First-principles data

- cubic YRhSb (F-43m), Lu_{Y} defect, 1 in 8: HSE06 hybrid DFT density of states within about 0.4 eV of the Fermi level 0.693 states/eV per atom
- tetragonal TiTa2Nb3Ru6 (I4mm), neutral V_{Ta} defect (next to 1 Nb, 8 Ru, 4 Ta and 1 Ti), 24-atom cell: MS0 (remark: doubtful: the average over energy may be far from the value at the Fermi level itself, and can even change the other way) density of states within about 0.4 eV of the Fermi level 0.661 states/eV per atom
- tetragonal LaScPd6 (P4/mmm), neutral V_{Pd} defect (next to 8 Pd and 4 Sc), 32-atom cell: HSE06 hybrid DFT density of states within about 0.4 eV of the Fermi level 0.222 states/eV per atom
- rhombohedral RuNi3Si4 (R3), Bi_{Si} defect (next to 6 Ni, 1 Ru and 6 Si), 1 in 16: r²SCAN+SOC density of states within about 0.4 eV of the Fermi level 0.323 states/eV per atom
- MgZr3N (Pmmm), neutral O interstitial, 30-atom cell: EV93 density of states within about 0.4 eV of the Fermi level 0.614 states/eV per atom
- rhombohedral La8P3NTe4 (R-3m): TM density of states within about 0.4 eV of the Fermi level 0.402 states/eV per atom
- tetragonal Fe7Ga (I4/mmm): r2SCAN meta-GGA density of states within about 0.4 eV of the Fermi level 0.558 states/eV per atom, spin polarisation near the Fermi level -41.50 %, largest spin moment on one atom 2.707 μB
- trigonal YGa3Al2 (P-3m1): DFT (PBEsol) density of states within about 0.4 eV of the Fermi level 0.258 states/eV per atom
- monoclinic Ge5Si2C9 (Pm): DFT (PBEsol) density of states within about 0.4 eV of the Fermi level 0.146 states/eV per atom
- orthorhombic Ag5Au3Sn (Imm2): r2SCAN meta-GGA density of states within about 0.4 eV of the Fermi level 0.258 states/eV per atom, energy of mixing from Ag8Sn and Au8Sn in the I4/mmm structure -56.86 meV/atom
- tetragonal Pt6AuSn (P4/mmm): HSE06 hybrid DFT density of states within about 0.4 eV of the Fermi level 0.696 states/eV per atom
- rhombohedral Sc4Mo4Cr15Co (R3m): r2SCAN meta-GGA density of states within about 0.4 eV of the Fermi level 0.863 states/eV per atom
- monoclinic Cu3Zn (C2/m), neutral V_{Zn} defect, 32-atom cell: HSE06 hybrid DFT density of states within about 0.4 eV of the Fermi level 0.210 states/eV per atom
- trigonal Mg6IrBi2 (P31m), Ag_{Ir} defect, 1 in 6: r²SCAN+rVV10 density of states within about 0.4 eV of the Fermi level 0.312 states/eV per atom
- tetragonal Zr3NbCu2 (P4/mmm): r2SCAN meta-GGA (remark: doubtful: the k-mesh, or the interpolation on it, may be too coarse) density of states within about 0.4 eV of the Fermi level 1.129 states/eV per atom
- orthorhombic Pt5Ag3 (Cmmm): HSE06 hybrid DFT density of states within about 0.4 eV of the Fermi level 0.557 states/eV per atom